| compound | case | method | remark | result |
|---|---|---|---|---|
| a free-standing (111) film of 5 cation layers cut from polar orthorhombic (Pca21) Hf0.5Zr0.5O2 | polar axis c, Hf and Zr in alternate planes, at -1.5% biaxial strain, bare | r2SCAN+rVV10 | not checked against measurements | d_1,2 (cation layers numbered from the P+ surface) 3.000 angstrom; d_2,3 (cation layers numbered from the P+ surface) 3.009 angstrom; d_3,4 (cation layers numbered from the P+ surface) 3.009 angstrom; d_4,5 (cation layers numbered from the P+ surface) 2.999 angstrom |
| isolated slab with 3 metal-atom layers built from bulk P42/nmc HfO2 in the (101) orientation | Miller indices referred to a 3.6 × 3.6 × 5.2 Å cell, clean surface | r2SCAN+rVV10 | not checked against measurements | vertical distance from cation layer 1 to cation layer 2, counted from the surface and averaged over the upper and lower faces 2.873 angstrom |
| unsupported 8-cation-layer ZrO2 (011) slab cleaved from the centrosymmetric orthorhombic Pbcn phase | Miller indices referred to a 5.0 × 5.6 × 5.2 Å cell, 3 H2O adsorbed per 38 Å² surface cell on each side | r2SCAN+rVV10 | not checked against measurements; the Pbcn crystal isn't quite a minimum; sensitive to the arrangement of H | cation layer 1–2 spacing (numbering from the higher-E_vac side) 1.872 angstrom; cation layer 2–3 spacing (numbering from the higher-E_vac side) 1.928 angstrom; cation layer 3–4 spacing (numbering from the higher-E_vac side) 1.921 angstrom; cation layer 4–5 spacing (numbering from the higher-E_vac side) 1.909 angstrom; cation layer 5–6 spacing (numbering from the higher-E_vac side) 1.914 angstrom; cation layer 6–7 spacing (numbering from the higher-E_vac side) 1.942 angstrom |
| freestanding anatase-phase (I41/amd) TiO2 nanosheet with (110) faces and 18 cation layers | bare surfaces | r2SCAN+rVV10 | not checked against measurements | vertical distance from cation layer 1 to cation layer 2, counted from the surface and averaged over the upper and lower faces 0.777 angstrom; vertical distance from cation layer 2 to cation layer 3, counted from the surface and averaged over the upper and lower faces 1.665 angstrom; vertical distance from cation layer 3 to cation layer 4, counted from the surface and averaged over the upper and lower faces 1.134 angstrom; vertical distance from cation layer 4 to cation layer 5, counted from the surface and averaged over the upper and lower faces 1.470 angstrom; vertical distance from cation layer 5 to cation layer 6, counted from the surface and averaged over the upper and lower faces 1.244 angstrom; vertical distance from cation layer 6 to cation layer 7, counted from the surface and averaged over the upper and lower faces 1.401 angstrom |